{"formula": "RuRh₂ (001) surface", "sg": "I4/mmm", "case": "11.3 Å thin film", "xc": "LDA", "electron work function [eV]": 5.18}
{"formula": "MgLa₂CBi", "sg": "P4/mmm", "case": "neutral magnesium vacancy, 40-atom supercell", "xc": "SCAN+rVV10", "remark": "doubtful", "DOS near E_F (about ±0.4 eV) [states/eV per atom]": 0.364}
{"formula": "Fe₈Si₇Ge", "sg": "R3", "xc": "MACE-MPA-0 (machine-learned potential)", "bulk elastic modulus [GPa]": 178}
{"formula": "Sc2Pt3IrGe4", "sg": "C222", "case": "Al substituting for Ge (site 1 of 3), 1 in 12", "xc": "MACE-MPA-0 (machine-learned potential)", "substitution energy [eV]": -1.05}
{"formula": "Ag3PS4", "sg": "Pmn21", "case": "Si substituting for S (site 2 of 3), 1 in 16", "xc": "HSE06", "substitution energy [eV]": 2.62}
{"formula": "Ti₃Pt₂NiSi₃", "sg": "Imm2", "case": "neutral titanium antisite on the platinum site, 36-atom supercell", "xc": "r²SCAN", "mean outward relaxation of the nearest neighbours around the defect [Å]": 0.025, "maximum host-atom displacement Δr_max [Å]": 0.075}
{"formula": "BaTaRhO₆ (112̄0) surface", "sg": "P312", "case": "5.3 Å thin film", "xc": "PBEsol", "conduction band minimum below the vacuum level [eV]": 5.43}
{"formula": "CsLiMnTe2", "sg": "I-4m2", "case": "Ga substituting for Mn, 1 in 5", "xc": "PBEsol", "remark": "not the ground state", "substitution energy [eV]": -0.35}
{"formula": "GeBiGaTe4", "sg": "C2/m", "xc": "r2SCAN+SOC", "DOS near E_F (about ±0.4 eV) [states/eV per atom]": 0.328}
{"formula": "Y₂RhPt₅", "sg": "Pbam", "case": "neutral platinum antisite on the yttrium site, 32-atom cell, μ_i = μ_i(pure element)", "xc": "r²SCAN", "ΔE_f [eV]": 4.23}
{"formula": "MnCoCuAl", "sg": "F4̄3m", "xc": "MACE-MPA-0 (machine-learned potential)", "volume per atom [A^3/atom]": 12.3}
{"formula": "Zr₅Fe₄Co", "sg": "P4/mmm", "xc": "PBEsol", "DOS near E_F (about ±0.2 eV) [states/eV per atom]": 0.676, "spin polarisation near the Fermi level [%]": 33.04, "largest single-site spin moment (m_max) [Bohr magnetons]": 0.530}
{"formula": "MoSi₂ (001) surface", "sg": "Pnma", "case": "8.4 Å thin film", "xc": "r2SCAN+SOC", "surface energy [J/m^2]": 2.76}
{"formula": "Ba₃Ca₃As₂P₄", "sg": "P6̄2m", "case": "gallium atom occupying an arsenic lattice site, sublattice concentration 1/6", "xc": "PBEsol", "substitution energy [eV]": 1.72}
{"formula": "RhCo₅Ni₂ (100) surface", "sg": "Pmmn", "case": "6.0 Å thin film", "xc": "r²SCAN", "electron work function [eV]": 4.84}
{"formula": "Mg₃CdZn₂Te₆", "sg": "Cm", "xc": "PBEsol", "lattice parameter along the a axis [Å]": 7.721, "b [Å]": 4.468, "unit-cell parameter c [Å]": 22.18, "mass per unit volume [g/cm³]": 4.726, "avg. NN distance r_NN [Å]": 2.707, "mean bond length at the Te site for 4-fold coordination [Å]": 2.741}